Computed values

formula & symmetry & case & functional & formation energy ΔE$_{f}$ with the Fermi level at the center of the bandgap [eV] \\
\hline
ScAsS$_{3}$ & Pnma, no. 62 & N$_{\mathrm{S}}$ defect, 4c site (0.3, 0.25, 0.21), most favorable growth conditions for this defect & r2SCAN+rVV10 with HSE06 band edges & 2.59 \\
Ba2B4Se13 & P21/c & Cl on Se's site, site 4e at 0.46 0.23 0.94, in the growth that favours it most & r2SCAN with HSE06 band edges & 1.06 \\